Simulation summary

According to HSE, an iridium atom occupying a hafnium lattice site in monoclinic HfO2 in P21/c, No. 14 (net spin 0 μB at charge -1 and 1 μB at charge -2) (remark: a lower electronic state was found; one charge is never the lowest (negative U); one vibration describes it poorly; the host also self-traps holes; such values missed their lab check) has an emission FWHM at 0 K for hole capture in charge state -2 of 0.39 eV.